Task: estimate the r2SCAN+rVV10 result for layered hexagonal (held flat) GaN with Er on 33.3% of the cation sites (stress-free, one quasi-random Ga32Er16N48 cell).
Answer: mean Bader charge on Ga atoms 1.63 e, mean Bader charge on Er atoms 1.92 e and mean Bader charge on N atoms -1.73 e